First-principles data

Task: estimate the r2SCAN + dilute-defect thermodynamics result for trigonal Al3Pd2 in P-3m1, no. 164 (off-stoichiometric, +0.2 at.% Al) (remark: this method missed its lab check on diffusion in compounds; a lower path may exist).
Answer: Q_eff (Pd vacancy, ∥ c, 300 °C), formation plus migration 3.16 eV, effective activation energy for diffusion along c via the Al antisite-vacancy pair at 300 °C (formation + migration) 3.16 eV, effective activation energy for diffusion along c via the Pd antisite-vacancy pair at 300 °C (formation + migration) 6.16 eV, total effective activation energy along c for diffusion by vacancy pairs (divacancies) at 300 °C, formation plus migration 4.25 eV and Q_eff (Pd interstitial, ∥ c, 300 °C), formation plus migration 5.61 eV

Task: estimate the r2SCAN + dilute-defect thermodynamics result for PdSi in Pnma (0.2 at.% excess Pd) (remark: this method missed its lab check on diffusion in compounds; a lower path may exist).
Answer: effective activation energy for Pd vacancy-mediated diffusion along the a axis at 300 °C (formation + migration) 3.91 eV, apparent a-axis diffusion activation energy at 300 °C, Pd antisite–vacancy complex mechanism, formation plus migration 1.35 eV, apparent a-axis diffusion activation energy at 300 °C, Si antisite–vacancy complex mechanism, formation plus migration 6.68 eV, effective activation energy for divacancy-mediated diffusion along the a axis at 300 °C (formation + migration) 2.43 eV and Q_eff (E_f + E_m) for diffusion via Si interstitials, ∥ a, 300 °C 4.33 eV